Computed values

Sn3S4Se2 in R3, no. 146 | HISS (remark: doubtful) | hole effective mass m_h* harmonically averaged over directions 0.658 m0
Mg2Al2S3Te2 in P-3m1 | r²SCAN+D3(BJ) | hole effective mass m_h* harmonically averaged over directions 0.371 m0
zinc-blende BePo in F-43m | TASK | hole effective mass m_h* harmonically averaged over directions 0.213 m0
HHgOF in Pmn2_1, no. 31 | DFT (r2SCAN) (remark: doubtful) | hole effective mass m_h* harmonically averaged over directions 1.432 m0
SiSbTe3 in R-3, no. 148 | r²SCAN+D3(BJ) | hole effective mass m_h* harmonically averaged over directions 0.687 m0
RaAg2SiSe4 in I222 | DFT (PBEsol) | hole effective mass m_h* harmonically averaged over directions 0.321 m0 | Hill-averaged shear modulus G_H 13.44 GPa | isotropic Young's modulus in the Voigt–Reuss–Hill (VRH) scheme 35.96 GPa | Poisson's ratio ν_H in the Hill approximation 0.338 | polycrystalline longitudinal sound velocity 2.970 km/s
ScHfTaO6 in P42nm | DFT (PBEsol) | hole effective mass m_h* harmonically averaged over directions 2.101 m0 | Hill-averaged shear modulus G_H 99.76 GPa | isotropic Young's modulus in the Voigt–Reuss–Hill (VRH) scheme 258.9 GPa | elastic modulus C11 268.7 GPa | elastic modulus C12 188.4 GPa
Al2S2Se in C2/m, sheet, 2 layers | rVV10 | hole effective mass m_h* harmonically averaged over directions 0.398 m0